We ran DFT (LDA) on NaLaTi2O6 (space group P4/mmm) (remark: doubtful) and found that its hole mass (harmonic mean over directions) is 1.182 m_e. When AlGaB4N6 (space group Pm) (1 + 1 superlattice) is calculated with DFT-PBEsol, the hole mass (harmonic mean over directions) is 0.807 m_e. When Zn4Se2TeS (space group Pm) (2 + 2 superlattice) is calculated with optB88-vdW, the hole mass (harmonic mean over directions) is 0.261 m_e. We ran DFT-PBEsol on ordered Cd0.5Zn0.5S (space group P3m1, trigonal) and found that its hole mass (harmonic mean over directions) is 0.384 m_e. When AlGaAsP (space group Pmm2) (4 + 4 superlattice) is calculated with PBE+D3, the hole mass (harmonic mean over directions) is 0.242 m_e. When GeC (space group P-6m2) is calculated with DFT (LDA) (remark: doubtful), the hole mass (harmonic mean over directions) is 0.491 m_e. When Ag2AlInTe4 (space group P2221) (2 + 2 superlattice) is calculated with DFT-r2SCAN, the hole mass (harmonic mean over directions) is 0.239 m_e. We ran SCAN on niobium nitride (space group I41md, tetragonal) and found that its hole mass (harmonic mean over directions) is 0.848 m_e. We ran DFT-r2SCAN on Mg6SSe5 (space group Cm, monoclinic) (remark: doubtful) and found that its hole mass (harmonic mean over directions) is 0.604 m_e. We ran DFT (LDA) on CsRbSnCl6 (space group R-3m, rhombohedral) (2 + 2 superlattice) (remark: doubtful) and found that its hole mass (harmonic mean over directions) is 1.510 m_e. We ran DFT-PBE on Hf2SiGeO8 (space group Cmmm, orthorhombic) (2 + 2 superlattice) and found that its hole mass (harmonic mean over directions) is 1.992 m_e. We ran PBE+D3 on In2GaAlAs2P2 (space group Pmm2, orthorhombic) (3 + 3 superlattice) and found that its hole mass (harmonic mean over directions) is 0.154 m_e.